Computed values

ωB97M-V//ωB97X-D3(BJ) run on the gas-phase dissociation SbMe2(NCO)⁻ → SbMe(NCO)⁻ + CH3 (remark: not checked against measurements) finished: dissociation energy D_0 = 1.55 eV
r²SCAN run on bcc Mo Σ3 (112)[1-10] symmetric tilt grain boundary containing Ta solute, area per solute atom of 0.73 nm² (remark: not checked against measurements) finished: segregation energy to the free surface, referenced to a substitutional solute in bulk Mo, most favourable site on either fracture surface (negative favours segregation) = 0.02 eV
ωB97M-V/SMD//B3LYP-D4 with no outer waters run on [Bi(NH3)5(H2O)2]³⁺(aq), distorted pentagonal bipyramidal, singlet finished: IAO charge on Bi = 1.65 e, avg. IAO charge per bound NH3 = 0.24 e, ⟨q_IAO⟩ of the H₂O ligands = 0.06 e, max q_IAO(H) = 0.424 e
HSE06 + Boltzmann transport with a constant relaxation time run on hexagonal C1 Ge3 Mo5 in P6_3/mcm, no. 193, cell and coordinates from the r²SCAN meta-GGA (remark: the same calculation in r2SCAN missed its lab check on Hall coefficients for a constant mean free path; so anisotropic that a polycrystal's value can lie far from the mean) finished: ordinary Hall coefficient for B ∥ a and ωcτ ≪ 1 at 295 K (RH < 0 for electrons) = -0.374 ×10⁻¹⁰ m³/C, ordinary part of the weak-field Hall coefficient at 295 K for H//c (RH < 0 if electron-like) = -3.44 ×10⁻¹⁰ m³/C, orientation-averaged normal Hall coefficient at 295 K (low field, negative for n-type conduction) = -1.40 ×10⁻¹⁰ m³/C
PBEsol (partly with r²SCAN force constants) + T-matrix and Boltzmann transport run on O1 Zn1, hafnium-for-zinc substitution, direction-averaged, defect charge +2, carrier-phonon scattering not included (remark: the same calculation in r2SCAN missed its lab check on dopants that give free carriers; the defect's scattering is probably a little low; the change in the bonds probably reaches beyond the atoms calculated) finished: κ_lat(300 K) at a defect concentration of 1×10¹⁷ cm⁻³ = 46.3 W/m·K, kL (300 K, defect conc. 1e18 cm⁻³) = 45.4 W/m·K, lattice thermal conductivity (LTC) with 1 × 10^19 defects/cm^3 at T = 300 K = 40.4 W/m·K, lattice thermal conductivity at 300 K for a defect concentration of 1 × 10²⁰ cm⁻³ = 24.8 W/m·K, phonon thermal conductivity at 300 K and a defect density of 1 × 10²¹ cm⁻³ = 8.64 W/m·K
RPBE at r²SCAN's lattice run on alpha-Al2O3 in R-3c, no. 167, hydrogen at an interstitial site complexed with a hafnium-for-aluminum substitution, charge -2, C1 symmetry, local vibrational mode: the 2nd highest of 3 finished: vibrational frequency in the harmonic approximation = 1736 cm^-1
scalar-relativistic r²SCAN run on pair of neutral N and Ga atoms in vacuum, Φ = V/VC, with VC the bare-nucleus Coulomb repulsion, lowest electronic state found (remark: not checked against measurements) finished: screening function at an interatomic distance of 0.125 Å = 0.414, screening function at an interatomic distance of 0.15 Å = 0.358, screening function at an interatomic distance of 0.2 Å = 0.270, screening function at an interatomic distance of 0.25 Å = 0.211, screening function at an interatomic distance of 0.3 Å = 0.171, screening function at an interatomic distance of 0.35 Å = 0.139
rev-vdW-DF2 with HSE06 band edges run on h-BN in P6_3/mmc, no. 194, antimony-for-boron substitution, each chemical potential set to the energy per atom of the pure element (remark: not converged with the cell's size; not checked against measurements) finished: defect formation energy at mid-gap = 6.51 eV, equilibrium charge state for a mid-gap Fermi level = 0.00 e
r²SCAN on r²SCAN+rVV10 geometries run on NH2- and NH-covered beta-phase Si3N4(0001) (6.0 and 6.0 per nm², respectively), O atom (in C3H9AlNO; bonded to C and Al; accepting 2 H bonds from N) of the adsorbed product of the step N-AlMe(OiPr)* + NH3 → N-Al(NH2)(OiPr)* + CH4 (earlier: AlMe2(OiPr) monomer binds at N-H and loses Me as CH4), coverage 0.67 × 10¹⁴ cm⁻² (remark: the product may have lower forms) finished: Bader atomic charge q(O) in the electronic ground state = -1.35 e, Bader atomic charge q(O) in the core-hole final state, hole charge counted = -0.78 e, increase in the adsorbate's Bader electron population with the core hole (an overestimate of the charge transfer) = 0.16
RPBE on rescaled r²SCAN geometries run on hexagonal Ti in P6_3/mmc, no. 194, O bound to a monovacancy, oxygen uptake from gaseous O2 at a site bordered by 5 Ti, counting the cost of creating the vacancy (remark: not checked against measurements; a site further from the vacancy may bind it more) finished: solution energy without ZPE correction = -3.07 eV, zero-point-corrected dissolution energy (zero-point term from r²SCAN) = -3.04 eV
r²SCAN-D4//ωB97X-D3(BJ) run on the gas-phase dissociative ionization e⁻ + TiCl3(NH3) → TiCl3 + NH3⁺ + 2 e⁻ (remark: not checked against measurements) finished: reaction threshold energy from thermochemistry at 0 K = 11.10 eV
PBE0-D3(BJ) run on gas-phase reaction Mn(triaz)2 → Mn(triaz) + triaz, triaz: 1,3-diisopropyltriazenido (remark: not checked against measurements) finished: bond strength as the dissociation enthalpy at T = 298 K = 368.3 kJ/mol, entropy of reaction, ΔS_rxn (T = 298 K, P = 1 bar) = 205 J/(mol K)
CCSD(T)//ωB97X-D3(BJ) run on gas-phase dissociative ionization e⁻ + AlMe(SMe) → Al(SMe) + CH3⁺ + 2 e⁻ (remark: not checked against measurements) finished: reaction threshold energy from thermochemistry at 0 K = 11.50 eV
r²SCAN with semicore states run on amorphous form of In2O3, In atom (bonded to 5 O at 2.05 to 2.34 Å), pristine, quenched model 2 (remark: such values missed their lab check, which had only other elements; a learned potential made the glass) finished: nuclear quadrupole interaction constant C_Q(¹¹⁵In) = -301 MHz
LAK on r²SCAN geometries run on amorphous In-Ga-Zn oxide (In:Ga:Zn = 5:1:6), O atom (bonded to 1 Ga and 3 Zn; 3.42 Å from the defect) at interstitial H (charge -1; as a hydroxyl; nearest metals In at 2.6 Å, In at 2.7 Å, In at 2.7 Å, Zn at 2.8 Å and Ga at 2.9 Å) (remark: such values missed their lab check; a learned potential made the glass; metals trap two of the electrons, and in HSE06 such forms are almost never as stable as charge +1; includes a lasting rearrangement of the glass) finished: ¹⁷O QCC (C_Q) = 4.47 MHz
ωB97M-V//PBE0-D3(BJ) run on gas-phase reaction GeF → Ge + F finished: bond strength as the dissociation enthalpy at T = 298 K = 506.7 kJ/mol, reaction Gibbs energy, ΔrG, at T = 298 K and p = 1 bar = 479 kJ/mol, reaction Gibbs energy, ΔrG, at T = 500 K and p = 1 bar = 460 kJ/mol, reaction Gibbs energy, ΔrG, at T = 700 K and p = 1 bar = 439 kJ/mol
scalar-relativistic Hartree-Fock run on pair of neutral P and Ni atoms in vacuum, lowest state found, E(AB) − E(A) − E(B) (remark: not checked against measurements) finished: interatomic potential energy U(r) at r = 1.1 Å = 36.41 eV, interatomic potential energy U(r) at r = 1.2 Å = 24.22 eV, interatomic potential energy U(r) at r = 1.3 Å = 16.60 eV, interatomic potential energy U(r) at r = 1.4 Å = 11.72 eV, interatomic potential energy U(r) at r = 1.5 Å = 7.963 eV, interatomic potential energy U(r) at r = 1.6 Å = 5.403 eV
r²SCAN+rVV10 run on Pca2_1 ZrO2 (101) slab in vacuum (8 cation layers), 1×2 slab, polar c axis, 3 added F⁻ at the positive face and as many F on O sites at the negative face per 74 Å² cell (remark: not checked against measurements) finished: average Bader charge per cation in cation layer 1 from the P+ surface = 2.65 e, average Bader charge per cation in cation layer 2 from the P+ surface = 2.68 e, average Bader charge per cation in cation layer 3 from the P+ surface = 2.68 e, average Bader charge per cation in cation layer 4 from the P+ surface = 2.68 e, average Bader charge per cation in cation layer 5 from the P+ surface = 2.68 e, average Bader charge per cation in cation layer 6 from the P+ surface = 2.67 e
PBEsol on r²SCAN geometries run on tetragonal Al1 N2 Ti1 in I4_1/amd, no. 141, vacancy-mediated tin diffusion, atomically ordered alloy, impurity substituting for nitrogen and paired with a vacant nitrogen site (remark: not checked against measurements) finished: binding energy of the solute–vacancy pair (positive values mean binding) = 1.30 eV
CCSD(T)//ωB97X-D3(BJ) run on gas-phase dissociative electron attachment e⁻ + BMeCl → BCl⁻ + CH3 (remark: not checked against measurements) finished: reaction threshold energy from thermochemistry at 0 K = 2.73 eV
r²SCAN + dilute-defect thermodynamics run on cubic Al3 Zr1 in Pm-3m, no. 221, antisite aluminum on the zirconium sublattice (remark: not checked against measurements) finished: effective E_f of the defect in stoichiometric material at low T = 1.56 eV
harmonic transition-state theory on optB88-vdW//rev-vdW-DF2 run on surface reaction OSiO* → SiO* + O* on the Si-terminated IrSi(011) surface (axes b < a < c) (remark: the same calculation in rev-vdW-DF2 missed its lab check on barriers) finished: log10(kf/s⁻¹) at 200 °C = 0.1, log10(kf/s⁻¹) at 300 °C = 2.5, log10(kf/s⁻¹) at 400 °C = 4.1, log10 of the reverse rate constant in s⁻¹ at 300 °C, per site at unit coverages = 12.5
optB88-vdW//PBE0-D3(BJ) run on gas-phase reaction SiH3N(C(CH3)(NCH(CH3)2))(CH(CH3)2) → CH3CH(CH3)NC(CH3)NC(CH3)CH3 + SiH4 (remark: not checked against measurements) finished: reaction enthalpy ΔrH at T = 298 K = 116.5 kJ/mol
r²SCAN+rVV10 run on TiN(111), with a full layer of NH in the places of the next N, reaction N-H* + TiCl4 → N-TiCl3* + HCl (first ligand exchange), surface supercell of 0.93 nm² finished: zero-point correction to Ea from the adsorbed state = -0.14 eV, zero-point energy correction to the transition-state energy relative to the separated reactants = -0.15 eV, ZPE correction to the adsorption energy of the unreacted adsorbed state = -0.01 eV, change in the reaction energy on including ZPE, for separated reactants going to separated products = -0.12 eV